Calculated properties

We ran r2SCAN+rVV10 with HSE06 band edges on a cubic TiNiSn(110)/tetragonal AlInAs2(100) [zincblende (110)] stack and found that its valence band step from the substrate to the film is 0.67 eV and its conduction band step from the substrate to the film is -0.14 eV. When cubic ZrN(100) on a hexagonal Mg(0001) substrate is calculated with r2SCAN+rVV10, the work of separation is 1.29 J/m^2, the d_min (film–substrate) is 2.36 Å and the V_CPD is -1.78 eV. We ran r2SCAN+rVV10 on cubic Laves phase PrMg2(100) on a tetragonal AgLaOS(102) substrate and found that its d_min (film–substrate) is 1.99 Å and its interface dipole Δ is 0.51 eV. When A15 W(100) on a cubic FeNi3(100) substrate is calculated with r2SCAN+rVV10, the work of separation is 5.99 J/m^2, the d_min (film–substrate) is 2.40 Å and the V_CPD is 0.43 eV. When Si(001)/NiSi(001) heterointerface with Sn atoms occupying Si sites (0.56×10¹⁴ per cm²) is calculated with DFT (r2SCAN) (remark: an idealized interface; this method failed its lab check), the change in electron barrier height upon doping is -0.01 eV. We ran r2SCAN+rVV10 on trigonal Ag2F(10-10) on a tetragonal BaTiO3(100) substrate (remark: this method failed a lab check: work of separation) and found that its work of separation is 1.42 J/m^2. When the crystalline MoNbN2/a-ZrO2 interface, interfacial oxygen 7 nm⁻² is calculated with DFT (r2SCAN) (remark: a learned potential made the glass), the separated-electrode WF is 6.176 eV. When crystalline NbTa on amorphous ZrO2 is calculated with DFT (r2SCAN) (remark: a learned potential made the glass; this method failed its lab check), the WF_eff is 3.605 eV. When monolayer GeSe on Cd(0001) is calculated with r2SCAN+rVV10, the Wad (unrelaxed) is 0.540 J/m^2, the interlayer distance is 3.189 Å, the contact work function is 3.899 eV and the vacuum level (VL) shift due to the added sheet is 0.160 eV. When a D88 Ti5Si3(0001)/trigonal HfS2(0001) stack is calculated with r2SCAN+rVV10 with HSE06 band edges (remark: this method failed a lab check: a barrier's change between two metals on one substrate), the electron Schottky barrier is 0.24 eV and the hole Schottky barrier is 1.60 eV. We ran r2SCAN+rVV10 with HSE06 band edges on the K(110)–tetragonal zirconia-structured ZrO2(101) interface and found that its electron Schottky barrier is 0.36 eV. When α-Al(111) on an orthorhombic Gd3GaO6(110) substrate is calculated with r2SCAN+rVV10 (remark: this method failed a lab check: work of separation), the work of separation is 1.07 J/m^2. When P42/nmc ZrO2(001) on P42/mnm MoO2(001) is calculated with r2SCAN+rVV10 (remark: an idealized interface; this method failed its lab check), the inverse interface capacitance (electronic response only) is 3.7 m²/F and the clamped-ion equivalent oxide thickness change ΔEOT is 1.3 Å. When a tetragonal AlGaAs2(100) [zincblende (110)]/palmierite-type Ba3P2O8(0001) stack is calculated with r2SCAN+rVV10 with HSE06 band edges, the valence band step from the substrate to the film is 0.36 eV and the conduction band step from the substrate to the film is -4.95 eV. We ran r2SCAN+rVV10 on monoclinic As2Te3(100) on an orthorhombic SiSe2(100) substrate and found that its work of separation is 0.19 J/m^2, its d_min (film–substrate) is 3.47 Å and its interface dipole Δ is 0.08 eV. We ran r2SCAN with HSE06 band edges on Ni3B on Ga2AsP(001) (remark: this method failed its lab check) and found that its electron Schottky barrier is 1.05 eV and its hole Schottky barrier is 0.75 eV. When the Cr(110)–LiYF4(112) interface is calculated with r2SCAN+rVV10, the interfacial distance is 1.80 Å. We ran r2SCAN with HSE06 band edges on PtTe on a Si(110) substrate (remark: this method failed its lab check) and found that its electron Schottky barrier is 0.69 eV and its hole Schottky barrier is 0.43 eV. When TiNi3 on an AlN(10-10) substrate is calculated with DFT (r2SCAN), the interface energy E_int is 2.31 J/m^2. When cubic LaMg(100) on an orthorhombic WP2(010) substrate is calculated with r2SCAN+rVV10, the work of separation is 3.11 J/m^2, the d_min (film–substrate) is 2.60 Å and the V_CPD is -2.53 eV. We ran r2SCAN+rVV10 on I4/mmm La2BiO2(103) on Fm-3m HfN(100) and found that its work of separation is 1.63 J/m^2, its d_min (film–substrate) is 2.01 Å and its V_CPD is 1.30 eV. We ran r2SCAN+rVV10 on Fddd Ag2SeO4(011) on Pbcn CaB2O4(001) and found that its work of separation is 0.48 J/m^2, its d_min (film–substrate) is 2.29 Å and its interface dipole Δ is -0.04 eV. When V3Si on a BP(110) substrate is calculated with DFT (r2SCAN), the interface energy E_int is 1.18 J/m^2. We ran DFT (r2SCAN) on P_As substitutional defect at the interface between TiN(001) and In0.5Ga0.5As(001) (1.44×10¹⁴ per cm²) (remark: the Fermi level reaches a band edge; an idealized interface; this method failed its lab check on Si and Ge) and found that its barrier height for electrons (ΦB,n) is -0.28 eV and its p-type Schottky barrier height is 0.57 eV. We ran r2SCAN+rVV10 on anosovite-type Ta3N5(023) on a tetragonal Bi2O2Se(101) substrate and found that its work of separation is 1.15 J/m^2, its d_min (film–substrate) is 1.93 Å and its interface dipole Δ is 1.46 eV. We ran r2SCAN+rVV10 on D8m V5Si3(110) on an orthorhombic perovskite BaTiO3(010) substrate (remark: this method failed a lab check: work of separation) and found that its work of separation is 2.28 J/m^2. We ran r2SCAN+rVV10 with HSE06 band edges on a hexagonal MgTe(10-10)/orthorhombic Ca2SnO4(010) stack and found that its valence band step from the substrate to the film is 2.68 eV and its conduction band step from the substrate to the film is 1.31 eV. We ran a dielectric-dependent hybrid+SOC on CaSnO3/La0.5Y0.5ScO3 on CaSnO3(001) and found that its valence band step from the second layer to the first layer is -0.873 eV, its calculated bandgap of the first layer is 4.986 eV and its calculated bandgap of the second layer is 6.349 eV. We ran r2SCAN+rVV10 on orthorhombic BaPd(010) on a tetragonal CaO2(001) substrate (remark: this method failed a lab check: work of separation) and found that its work of separation is 2.73 J/m^2. We ran DFT (r2SCAN) on NiAl on an α-Ga2O3(0001) substrate and found that its interface energy E_int is -1.04 J/m^2. We ran r2SCAN with HSE06 band edges on PtGe2 on c-BN(001) (remark: this method failed its lab check) and found that its electron Schottky barrier is 2.92 eV and its hole Schottky barrier is 2.86 eV. When Ga-doped TiSi(001)/Si(111) interface (Ga on Si site) (1.95×10¹⁴ per cm²) is calculated with DFT (r2SCAN) (remark: the contact is strongly strained; an idealized interface; this method failed its lab check), the site energy when replacing silicon in the interior of TiSi, with the main interface site taken as zero is 0.52 eV.